Simulation summary

Formula; Space group; Case; Theory; Remark; Result
pristine Mo(110); -; "surface Mo atom (bonded to H and 10 Mo, and to C of the adsorbate; level with the adsorbate-free surface's top heavy atom) beside intact adsorbed butanal, coverage 0.89 per nm²"; PBEsol ΔSCF on r²SCAN+rVV10 geometries; its lab check passed, but had no case like this; "Fermi-referenced Mo 3d5/2 XPS binding energy calibrated to a single measured peak 227.69 eV; ΔBE(Mo 3d5/2) vs. the substrate peak -0.21 eV"
bulk crystalline MgF2; P42/mnm; etch reaction MgF2(s) + 2 HCl(g) → MgCl2(g) + 2 HF(g); HSE06-D3(BJ)//r²SCAN+rVV10; only r2SCAN+rVV10 has a lab check's verdict; overall reaction energy per atom removed 3.71 eV
GaN(0001), with OH on three in four of the top Ga atoms and H2O on the rest; -; reaction OH* + aniline → NHPh* + H2O, 1.05 nm² cell; HSE06-D3(BJ)//r²SCAN+rVV10; "r2SCAN+rVV10 missed its lab check on barriers; other bonds change too; the polar slab has an unscreened field; the slab has a lower form"; "activation barrier from the adsorbed state 1.11 eV; transition-state level, with the zero of energy at the separated reactants 0.34 eV"
single Sc adatom on the Al-terminated (111) surface of C15-Al2Sc; -; ideal cut, lowest-energy termination; r²SCAN; "not checked against measurements; uses lower magnetic states in which it wasn't relaxed"; "Vineyard effective frequency 35 THz; abs(ν_imag) at the saddle point 1.3 THz"
otherwise H-covered Si(001)-2×1, with one As atom just under the site; -; reaction SiH2Cl2(g) → SiH2Cl* + Cl* (dissociative adsorption) at the two atoms of one dimer (bare Si and bare Si), 2.36 nm² cell; HSE06-D3(BJ)//r²SCAN+rVV10; not checked against measurements; "precursor-state adsorption energy before reaction (negative = bound) -0.55 eV; ΔE_rxn from the separated reactants to the product -1.63 eV"
CuAl; C2/m; 0.2 at.% excess Al, cell with β = 125°; PBEsol + transition-state theory with r²SCAN vibrations; "the same calculation in r2SCAN missed its lab check on diffusion in compounds; leaves out a mechanism that could be faster; a lower path may exist"; "activation energy for net-transport (non-tracer) diffusion of whole formula units along the b axis at 300 °C 1.48 eV; log10[D_f.u. (cm² s⁻¹)] for net mass transport, not tracer diffusion, at 100 °C, ∥ b -22.8; log10[D_f.u. (cm² s⁻¹)] for net mass transport, not tracer diffusion, at 300 °C, ∥ b -15.7; log10[D_f.u. (cm² s⁻¹)] for net mass transport, not tracer diffusion, at 400 °C, ∥ b -13.8"
5-layer stack of BN in Ab Ba Ac Cb Bc stacking; -; sites lettered from the bottom, anions in capitals; optB86b-vdW; not checked against measurements; calculated bandgap 4.01 eV
migration of the cyclo[CCHCHCHCH] ligand from Ir(cyclo[CCHCHCHCH])(cod)* onto the Ir(111) surface, leaving Ir(cod)*; -; cod: 1,5-cyclooctadiene; harmonic transition-state theory on optB88-vdW//rev-vdW-DF2; "the same calculation in rev-vdW-DF2 missed its lab check on barriers; the saddle has no imaginary mode on a rigid slab"; "decadic logarithm of the forward rate coefficient in s⁻¹ at 200 °C 7.9; decadic logarithm of the forward rate coefficient in s⁻¹ at 300 °C 8.8; decadic logarithm of the forward rate coefficient in s⁻¹ at 400 °C 9.5; log₁₀(k_−1/s⁻¹), reverse step, per site with θ = 1 for each reacting adsorbate, T = 300 °C 12.4"
Zr vacancy on Al-terminated L12 Al3Zr(110); -; ideal cut, lowest-energy termination; r²SCAN + transition-state theory with r²SCAN vibrations; "this method missed its lab check on pure metals' adatoms; a lower path may exist"; "log10 of the defect diffusivity along [001] in cm²/s at 300 °C -26.3; log10 of the surface mass-transport diffusivity δD (cm³/s) at 100 °C along [001], stoichiometric crystal -65.5; log10 of the surface mass-transport diffusivity δD (cm³/s) at 300 °C along [001], stoichiometric crystal -45.2; log10 of the surface mass-transport diffusivity δD (cm³/s) at 400 °C along [001], stoichiometric crystal -39.5"
CH2C(C)CH on the Ru/Si-terminated CsCl-type RuSi(110) surface; -; -; rev-vdW-DF2; this method missed its lab check; formation energy with CH4(g) and H2(g) as reference states 5.60 eV
the reaction TaCp(CO)2* → Ta(CO)2* + (Cp)* on Si-terminated TaSi2(10-12); -; -; harmonic transition-state theory on r²SCAN+rVV10//rev-vdW-DF2; "the same calculation in rev-vdW-DF2 missed its lab check on barriers; the surface itself rearranges; DFT didn't follow the whole path"; "decadic logarithm of the forward rate coefficient in s⁻¹ at 200 °C -13.3; decadic logarithm of the forward rate coefficient in s⁻¹ at 300 °C -8.8; decadic logarithm of the forward rate coefficient in s⁻¹ at 400 °C -5.6; log₁₀(k_−1/s⁻¹), reverse step, per site with θ = 1 for each reacting adsorbate, T = 300 °C -1.0"
SiO2 on Si0.75Ge0.25(110) biaxially strained to the Si lattice constant; -; "Si atom (bonded to 4 O at 1.61 to 1.63 Å; 5.5 Å into the amorphous SiO2 from the interface) in a stack"; HSE06; one small model of the interface; ground-state IAO charge of Si 1.83 e
a-InGaZnO4; -; "In atom (bonded to 5 O and 1 H; to 6 O without the defect; 2.03 Å from the defect) at an O vacancy holding one H (charge -1; as H on metal; the missing O was bonded to 2 In and 2 Zn; nearest metals Zn at 1.6 Å, Zn at 2.2 Å, In at 2.3 Å, In at 2.6 Å and Zn at 3.1 Å)"; LAK on r²SCAN geometries; "such values missed their lab check, which had only other elements; a learned potential made the glass; it may ionize in a larger cell; metals trap two of the electrons, and in HSE06 such forms are almost never as stable as charge +1; includes a lasting rearrangement of the glass"; C_Q (e²qQ/h) of ¹¹⁵In 243 MHz
NaCl-type mercuric telluride; -; r2SCAN structure; r²SCAN + Boltzmann transport with a constant relaxation time; "this method missed its lab check on Hall coefficients for a constant mean free path; without dispersion, so weakly bound layers or chains may lie too far apart; the lattice has imaginary phonons at 295 K in one or more functionals; the mean Hall coefficient's sign depends on the scattering that is assumed"; ordinary Hall coefficient R_0 in the weak-field limit at 295 K (negative for electron-like carriers) -2.44 ×10⁻¹⁰ m³/C
clean Ge(001)-(2×1); -; "reaction PH3(g) → PH2* + H* (dissociative adsorption; PH2 goes to the Ge atom and H to the Sn atom) at the two atoms of one dimer (bare Ge and bare Sn), 2.56 nm² cell"; transition-state theory on rev-vdW-DF2//r²SCAN+rVV10; r2SCAN+rVV10 missed its lab check on barriers; "log₁₀ of the rate of crossing the barrier from the gas, per free site, in s⁻¹, at p = 1 Torr and T = 300 °C -0.2; log₁₀ of the rate of crossing the barrier from the gas, per free site, in s⁻¹, at p = 1 Torr and T = 400 °C 0.1; log₁₀ of the rate of crossing the barrier from the gas, per free site, in s⁻¹, at p = 1 Torr and T = 500 °C 0.4; log10 k (s⁻¹) for barrier crossing from the adsorbed state, 300 °C 3.3; log10 k (s⁻¹) for barrier crossing from the adsorbed state, 400 °C 4.6; log10 k (s⁻¹) for barrier crossing from the adsorbed state, 500 °C 5.6"
AlMe2(OiPr) adsorbed on amorphous Si3N4 with 4.3 NH2 and 4.3 NH per nm²; -; coverage 0.86 per nm², intact; r²SCAN+rVV10; "one small patch, and a learned potential made the glass; the surface is metastable, as it has a lower form"; "shortest bond from adsorbate Al to surface N 2.02 Å; smallest H-acceptor separation among surface-donated N-H···O hydrogen bonds 2.04 Å; largest-magnitude change in Al-O bond length on adsorption (signed) 0.068 Å; largest-magnitude change in Al-C bond length on adsorption (signed) 0.029 Å"
reaction Ti(N(CH3)2)(Cp)* → Ti(Cp)* + N(CH3)2* on Si-terminated TiSi(210) (axes b < c < a); -; -; r²SCAN+rVV10//rev-vdW-DF2; this method puts whole depositions too far uphill; ΔE_rxn (species adsorbed separately) 0.68 eV
amorphous SiO2 with 4.1 F per nm²; -; "etch step (*O)SiF3 + CF4(g) → *OCF3 + SiF4(g) (CF4 breaking the last Si-O back bond; once the site has reacted with 1 HF), at the Si that starts bonded to F at 1.56, F at 1.57, F at 1.57 and O at 1.61 Å, whose 1.61 Å bond breaks, 1.45 nm² cell"; HSE06-D3(BJ)//r²SCAN+rVV10; "not checked against measurements; one patch of a glass that a learned potential made; one site of one small amorphous model; the surface is metastable, as it has a lower form"; "adsorption energy of the pre-reaction complex (negative if exothermic) -0.11 eV; ΔE (separated reactants → separated products) 0.13 eV; energy of reaction from infinitely separated reactants to surface-bound products prior to desorption -0.17 eV; energy required to desorb the volatile reaction product 0.30 eV"
amorphous In-Ga-Zn oxide (In:Ga:Zn = 4:2:3); -; "O atom (neighbours Ga at 1.87 Å (which has 4 O), In at 2.13 Å (4 O), In at 2.16 Å (5 O); 2.76 Å from the defect) at an O vacancy (charge 0; the missing O was bonded to 1 In, 1 Ga and 2 Zn; nearest metals Ga at 1.7 Å, Zn at 1.9 Å, Zn at 2.0 Å, In at 2.9 Å and Ga at 3.2 Å)"; LAK ΔSCF on r²SCAN geometries; "not checked against measurements; a learned potential made the glass"; O 1s chemical shift in binding energy, referenced to the average of all O sites in the defect-free film -0.12 eV
SiBrCl2(ads) → SiBrCl(ads) + Cl(ads) on Si-terminated tetragonal WSi2(112); -; -; harmonic transition-state theory on r²SCAN+rVV10//rev-vdW-DF2; the same calculation in rev-vdW-DF2 missed its lab check on barriers; "decadic logarithm of the forward rate coefficient in s⁻¹ at 200 °C 10.2; decadic logarithm of the forward rate coefficient in s⁻¹ at 300 °C 10.6; decadic logarithm of the forward rate coefficient in s⁻¹ at 400 °C 10.9; log₁₀(k_−1/s⁻¹), reverse step, per site with θ = 1 for each reacting adsorbate, T = 300 °C 6.2"
clean monoclinic WO3(001); -; ordered monolayer of the thiol C6H5F9S (R-SH → RS* + H*, R = 1H,1H,2H,2H-perfluorohexyl, H* on a surface anion), 3.69 molecules per nm², 2 per cell; rev-vdW-DF2; "not checked against measurements; protons moved, so the layer isn't quite the equation's product"; "reaction energy per molecule relative to the uncoated surface and gas-phase molecules (negative = favorable) -1.37 eV; monolayer formation energy per unit area from the uncoated surface and the gas (negative if favourable) -5.1 eV/nm²"
anatase (titania); -; substitutional copper on the titanium site (Cu_Ti), charge -1, spin 1, about D2d symmetry, nucleus: O with 2 Ti at 1.90 to 1.91 Å and 1 Cu at 1.99 Å, 1.99 Å from the atom with the most spin, mean of 2 alike; r²SCAN on HSE06 geometries; in a test radical the isotropic part was over 25% off the all-electron value; "isotropic ¹⁷O HFCC -28.0 MHz; ¹⁷O axial hyperfine parameter b with A∥ = a + 2b -14.4 MHz"
theta-copper dialuminide; I4/mcm, #140; substitutional magnesium on the aluminum site (Mg_Al); PBEsol; not checked against measurements; "lowest principal value of the force dipole tensor (positive when it dilates the crystal) 1.8 eV; P_2, elastic dipole tensor eigenvalue with P_1 ≤ P_2 ≤ P_3 (positive for expansion) 2.2 eV; highest principal component of the elastic dipole tensor, P_max (positive for expansion of the host) 3.6 eV"
Si; Fd-3m; ordered alloy with Ga on 1 of 16 Si sites, neutral Si15Ga cell of symmetry F-43m, in tension along [111], other stresses relaxed; r²SCAN; -; "relative change in volume ΔV/V_0 under 1% tensile strain 0.5 %; relative change in volume ΔV/V_0 under 2.5% tensile strain 1.3 %; relative change in volume ΔV/V_0 under 5% tensile strain 2.7 %; relative change in volume ΔV/V_0 under 7.5% tensile strain 4.3 %; relative change in volume ΔV/V_0 under 10% tensile strain 6.2 %; relative change in volume ΔV/V_0 under 12.5% tensile strain 8.2 %"